* Hf6Ga2Si (P4/mmm): PBEsol density of states within about 0.2 eV of the Fermi level 1.012 states/eV per atom
* CoFePb (P6_3/mmc): RPA@PBEsol (remark: doubtful: it includes the strain energy of another functional's geometry) energy of formation 0.4 eV/atom
* BeMg2Te5Zn2 (I-4m2): HSE06 calculated smallest direct gap 2.747 eV
* BInPSb (P3m1): BEEF-vdW (remark: doubtful: the gap is so narrow that the bands may be inverted) mean electron mass 0.28 m_e
* F4Tl2Zn (I4/mmm): LDA hole mass (harmonic mean over directions) 1.545 m_e
* C4Te6 (P21/c): r2SCAN0 calculated smallest direct gap 1.671 eV
* PbZn3Te4 (R3m): PBEsol volume 32 Å³/atom
* AlCoNb (P6_3/mmc): r2SCAN density 7.021 g/cm³, mean distance to the nearest neighbour 2.535 Å, lattice constant a 4.302 Å, lattice constant c 5.277 Å, mean distance from the Al site to its 14 nearest neighbours 2.788 Å
* Mg2LaBiO6 (R3): PBEsol hole mass (harmonic mean over directions) 2.336 m_e, shear modulus (Hill average) 59.21 GPa, Young's modulus (Hill average) 150.4 GPa, elastic constant C11 217.0 GPa, elastic constant C12 93.88 GPa
* ordered Mg0.25Cd0.25Hg0.5Se (Pmm2): PET-OMAD-S (machine-learned potential) energy of formation -0.5 eV/atom
* CaIrO3-type gallia: evGW0@r2SCAN calculated smallest direct gap 3.539 eV; vs measured: Ga2O3 (β, C2/m): smallest direct gap = 4.9 eV (ARPES)
* GeRe3 (Pm-3n): vdW-DF volume 16 Å³/atom
* CuZnS2O8 (C2/m): HSE06 net moment 0.1 μB/atom
* Al4CuNi2 (C2/m): PBEsol elastic Debye temperature 449.9 K
* C20F18 (C2): HSE06+D3 (remark: doubtful) mean electron mass 8.63 m_e
* Rb2TeO4 (rubidium tellurate) (I4/mmm): PBEsol bulk modulus 61 GPa
* Ir3Se2Te4 (C2/m), +0.75% uniaxial strain along [100]: v2-sregTM density of states within about 0.2 eV of the Fermi level 0.184 states/eV per atom
* AlNb4 (Fmmm): PBEsol+DMFT calculated band gap 0.0 eV
* RuWO5 (C2/c): r2SCAN mean distance from the Ru site to its 5 nearest neighbours 2.007 Å
* Al6Cu3Pt (P3m1), -1.2% biaxial strain parallel to (0001): r2SCAN volume 15 Å³/atom
* NiAu6 (R-3m): SCAN+rVV10 density of states within about 0.2 eV of the Fermi level 0.410 states/eV per atom
* F2O6P2Ti (P-3): SevenNet-0+D3(BJ) (machine-learned potential) shear modulus (Hill average) 20.55 GPa, Young's modulus (Hill average) 48.36 GPa, elastic constant C11 89.35 GPa, elastic constant C12 -10.09 GPa, elastic constant C13 19.25 GPa, elastic constant C33 21.46 GPa
* Nb8Ti (I4/mmm): HSE06 volume 18 Å³/atom
* S3Se3Sn2Ti (R3), ε_[11-20] = -2%, uniaxial: rev-vdW-DF2 volume 24 Å³/atom